cubic HfNb₂Mo in F4̄3m, cubic, substitutional zirconium impurity at the hafnium site, site fraction 1/8; DFT-PBEsol; substitution energy: 0.01 eV
tetragonal Cd₄SeSTe₂ in I4̄, tetragonal; Stillinger-Weber (force field); bulk modulus: 49 GPa
monoclinic MgAgF₄ (001) surface in P2₁/c, monoclinic, d_slab = 8.1 Å; DFT-r2SCAN; surface energy: 0.60 J/m²
Sr2IrPt3Ge4 in P-4m2, neutral Ge interstitial, 30-atom cell, from the pure elements; optPBE-vdW (remark: doubtful: it includes the strain energy of another functional's geometry); formation energy: 3.38 eV